Simulation summary

Compound	System	Theory	Remark	Result
H-terminated Si(111) (one H per surface Si atom)	etch step (*Si)GeCl3 + HCl(g) → *SiH + GeCl4(g) (HCl breaking the last Ge-Si back bond), 1.15 nm² surface cell	rev-vdW-DF2//r2SCAN+rVV10	not checked against measurements	binding energy of the reactant to the surface (negative if bound) -0.24 eV; energy of reaction for infinitely separated reactants and products 0.31 eV; final-state energy relative to the separated reactants (products still adsorbed) -0.01 eV; desorption energy of the gas-phase product 0.31 eV
α-cristobalite SiO2(101) surface with a single-silanol density of 4.9 nm⁻²	reaction O-Si(nPr)(OMe)2* + H → O-Si(OMe)2* + C3H8 (ligand's removal by a hydrogen atom; following O-H* + Si(nPr)(OMe)3 → O-Si(nPr)(OMe)2* + MeOH; the grafted Si is bonded to one O of the surface), 1.63 nm² surface cell	RPBE//r2SCAN+rVV10	not checked against measurements	binding energy before reaction (negative if bound) 0.04 eV; E_rxn (separated products vs. separated reactants) -1.14 eV; reaction energy excluding product desorption (separated reactants to adsorbed products) -0.87 eV; desorption energy of the gaseous product -0.28 eV